* WSTe, point defect Bi_Te in a sheet, 1/12 substitution: TM total spin moment per cell 1 μB, highest spin moment of any atom 0.172 μB
* CaSc2MoO6 (R3, rhombohedral), neutral point defect Ca_Sc (site 1 of 2), 40 atoms per supercell: r2SCAN+rVV10 total spin moment per cell 7 μB, highest spin moment of any atom 1.169 μB
* ordered In0.625Ga0.375As (Pm, monoclinic), point defect Sn_As (site 4 of 8), 1/16 substitution: TM (remark: doubtful: the moment doesn't fit the electron count, so bands are partly filled on this k-mesh) total spin moment per cell 0.630 μB, highest spin moment of any atom 0.145 μB
* Ga3Al3P4As2 (Cm), neutral Al vacancy (next to 4 P), 36-atom cell: r2SCAN+D3(BJ)-ATM (remark: doubtful: the moment doesn't fit the electron count, so bands are partly filled on this k-mesh) total spin moment per cell 1.222 μB, highest spin moment of any atom 0.371 μB
* PtV2Te6, neutral Te vacancy (next to 1 Pt and 2 V) in a sheet, 27-atom cell: MS-B86bl (remark: doubtful) total spin moment per cell 9.595 μB
* MgCo6GaC2 (Fm-3m, cubic), neutral point defect Co_Mg, 40 atoms per supercell: DFT-r2SCAN (remark: doubtful) total spin moment per cell 27.37 μB
* monoclinic NiWO4, point defect Sb_Ni, 1/4 substitution: AM05+U (remark: not the ground state) total spin moment per cell 5 μB, highest spin moment of any atom 1.743 μB
* ordered Ga1.5Al1.5NP2 (Pm, monoclinic), neutral point defect V_Al (site 1 of 3), 24 atoms per supercell: DFT-r2SCAN (remark: doubtful: the moment doesn't fit the electron count, so bands are partly filled on this k-mesh) total spin moment per cell 1.89 μB, highest spin moment of any atom 0.235 μB